{"compound": "tetragonal K2Li2Zn3S5", "space_group": "I-4", "method": "DFT (r2SCAN)", "density [g/cc]": 2.84, "energy above the lowest-energy combination of other phases [meV atom⁻¹]": 33, "cohesive energy [eV per atom]": 3.23}
{"compound": "LaInN2", "space_group": "R-3m", "method": "DFT (r2SCAN)", "density [g/cc]": 7.60, "energy above the lowest-energy combination of other phases [meV atom⁻¹]": 96, "cohesive energy [eV per atom]": 4.69}
{"compound": "hexagonal Co2HfGe", "space_group": "P63/mmc", "method": "DFT (r2SCAN)", "density [g/cc]": 10.79, "energy above the lowest-energy combination of other phases [meV atom⁻¹]": 95, "cohesive energy [eV per atom]": 5.30, "DOS at E_F [per eV per atom]": 0.41}
{"compound": "NaYSn", "space_group": "P63/mmc", "method": "DFT (r2SCAN)", "density [g/cc]": 4.75, "energy above the lowest-energy combination of other phases [meV atom⁻¹]": -4, "cohesive energy [eV per atom]": 3.43, "DOS at E_F [per eV per atom]": 0.08}
{"compound": "La2NiGeO6", "space_group": "P21/c", "method": "r2SCAN+U", "density [g/cc]": 7.11, "energy above the lowest-energy combination of other phases [meV atom⁻¹]": -4}
{"compound": "cubic K2LiYH6", "space_group": "Fm-3m", "method": "DFT (r2SCAN)", "density [g/cc]": 1.92, "energy above the lowest-energy combination of other phases [meV atom⁻¹]": 132, "cohesive energy [eV per atom]": 2.51}
{"compound": "orthorhombic Pb2Ti3O8", "space_group": "Pbam", "method": "DFT (r2SCAN)", "density [g/cc]": 4.81, "energy above the lowest-energy combination of other phases [meV atom⁻¹]": 63, "cohesive energy [eV per atom]": 5.93}
{"compound": "rhombohedral SnF3", "space_group": "R-3", "method": "DFT (r2SCAN)", "density [g/cc]": 4.30, "energy above the lowest-energy combination of other phases [meV atom⁻¹]": 29, "cohesive energy [eV per atom]": 4.05}
{"compound": "cubic strontium peroxide", "space_group": "Pa-3", "method": "DFT (r2SCAN)", "density [g/cc]": 4.17, "energy above the lowest-energy combination of other phases [meV atom⁻¹]": 110, "cohesive energy [eV per atom]": 4.48, "measured": "SrO2 (tetragonal, I4/mmm): density 4.78 g/cm³ (298 K)"}
{"compound": "Zn3BN3", "space_group": "P4/mmm", "method": "DFT (r2SCAN)", "density [g/cc]": 5.70, "cohesive energy [eV per atom]": 3.70, "DOS at E_F [per eV per atom]": 0.048}
{"compound": "triclinic Li2Mo3Te4", "space_group": "P-1", "method": "DFT (r2SCAN)", "density [g/cc]": 6.56, "energy above the lowest-energy combination of other phases [meV atom⁻¹]": 34, "cohesive energy [eV per atom]": 3.80}
{"compound": "hexagonal Ba5As3", "space_group": "P63/mcm", "method": "r2SCAN+rVV10", "density [g/cc]": 5.13, "energy above the lowest-energy combination of other phases [meV atom⁻¹]": -9, "cohesive energy [eV per atom]": 3.83}
{"compound": "tetragonal RuTaO4", "space_group": "P-421m", "method": "DFT (r2SCAN)", "density [g/cc]": 8.59, "energy above the lowest-energy combination of other phases [meV atom⁻¹]": 20, "cohesive energy [eV per atom]": 6.47}
{"compound": "tetragonal HfTi2O6", "space_group": "I41/amd", "method": "DFT (r2SCAN)", "density [g/cc]": 5.57, "energy above the lowest-energy combination of other phases [meV atom⁻¹]": 35, "cohesive energy [eV per atom]": 7.09}
{"compound": "GdZn2CoN16H32Cl8", "space_group": "P2/m", "method": "r2SCAN+rVV10", "density [g/cc]": 2.55, "energy above the lowest-energy combination of other phases [meV atom⁻¹]": 171, "cohesive energy [eV per atom]": 3.42}
{"compound": "orthorhombic LiZn2Be2AlS6", "space_group": "Pna21", "method": "DFT (r2SCAN)", "density [g/cc]": 2.94, "energy above the lowest-energy combination of other phases [meV atom⁻¹]": 23, "cohesive energy [eV per atom]": 3.99}